We ran r²SCAN-D4/SMD//B3LYP-D4 on the acid hydrolysis of the Si–Br bond in SiH(SiH3)2–Br (a cluster model of halogen-etched silicon) by H3O⁺ in aqueous solution (3 further explicit waters, etchant at 1 mol/L, associative path) (remark: this method missed its lab check; the change with temperature is unreliable; probably too high, as the hydronium must stay beside the bond) and found that its log₁₀(k_TST/s⁻¹) per bond (80 °C, [etchant] = 1 M) is 3.1 and its log₁₀(k_TST/s⁻¹) per bond (160 °C, [etchant] = 1 M) is 3.1. We ran GGA-PBEsol on interstitial C at the coincidence interface of C54 TiSi2(001) with Ta-terminated WC-type TaN(0001) (one solute atom per 1.38 nm², matched at 7:19 surface cells, rotated by 4.2°, TaN strained by -1.2% and -1.8%, with a the shortest axis and c the longest) (remark: the same calculation in r2SCAN missed its lab check; an idealized interface, with no sites tried inside the TaN; the conductor would break within itself first) and found that its Rice-Wang ΔW_sep per solute, solute retained on the cleaved TaN surface (< 0 embrittling) is 0.19 eV.